With a learned potential, we obtain for MgPdAs (space group F-43m) an energy of the lowest competing structure found in a search relative to this crystal (both relaxed with a machine-learning potential, not DFT) of -65 meV atom⁻¹.
With a learned potential, we obtain for Dy2O2Te (space group C2/c) an energy of the lowest competing structure found in a search relative to this crystal (both relaxed with a machine-learning potential, not DFT) of 6 meV atom⁻¹.